Mo(N(CH3)2)4 adsorbed on Mo(110) precovered with 3.4 N(CH3)2 per nm², periodic surface cell of 1.75 square nanometres
functional: rev-vdW-DF2
remark: this method missed its lab check on clean surfaces; an adsorbed state may be short-lived
adsorption energy difference from the bare surface (positive if weaker): 3.14 eV

Ru(PF3) on Ru(0001) with 9.8 preadsorbed O atoms per nm², periodic surface cell of 1.02 square nanometres
functional: rev-vdW-DF2
remark: this method missed its lab check on clean surfaces; a bond is so stretched that an adsorbate may be little more than its pieces; a ligand is bound by another atom than usual
adsorption energy difference from the bare surface (positive if weaker): 0.95 eV

Ir(acac)3 adsorbed on Ir(111) precovered with 3.7 NH per nm², 1.61 nm² cell, acac: acetylacetonate
functional: optB88-vdW//rev-vdW-DF2
remark: the same calculation in rev-vdW-DF2 missed its lab check on clean surfaces; the search may have missed a lower arrangement of the layer; it binds differently on the clean surface
adsorption energy difference from the bare surface (positive if weaker): 0.74 eV